When ScIn2N3 (Imm2) is calculated with PBEsol, the incompressibility is 140 GPa.
When BaMgAu$_2$Ga (#119) is calculated with PBEsol, the incompressibility is 61 GPa.
When Mg$_5$S$_3$Te$_2$ (#119) is calculated with PBEsol, the incompressibility is 47 GPa.
We ran PBEsol on LiMgPdSn-type CrFeCoGa (remark: doubtful) and found that its incompressibility is 191 GPa.
When MgPt4PdSb (P4/mmm) is calculated with HSE06, the incompressibility is 181 GPa.
We ran SevenNet-l3i5 (machine-learned potential) on BaSbO3 (P-1) and found that its incompressibility is 117 GPa.
When TaNi6Cd (P4/mmm) is calculated with PBEsol, the incompressibility is 205 GPa.
We ran PBEsol on RePt$_5$ (#65) and found that its incompressibility is 303 GPa.